First-principles data

rev-vdW-DF2 gives the elementary step Al(CH3)3* → Al(CH3)2* + CH3* over Mo(110) in the presence of 4.5 preadsorbed N(CH3)2 species per nm² (lateral cell area: 1.12 nm²) (remark: this method missed its lab check on clean surfaces' barriers; the layer rearranges into a higher form than its reference, and a lower one may exist; the barrier may be far too high, as the top wasn't joined to the reactant; no saddle, as the path falls straight to the products) a peak energy of the proposed reaction pathway with respect to the adsorbed reactant of 1.21 eV and an E_max(proposed path) − E(gas-phase reactant) of 0.76 eV.
optB88-vdW//rev-vdW-DF2 gives the elementary step SiI3* → SiI2* + I* at the Si/Ti-terminated (0001) surface of Ti5Si3 (remark: the same calculation in rev-vdW-DF2 missed its lab check; the program warned about an electronic state; the barrier may be far too high, as the path may not begin at the reactant's lowest pose; no saddle, as the path falls straight to the products; further bonds break past the saddle) a peak energy of the proposed reaction pathway with respect to the adsorbed reactant of 0.32 eV.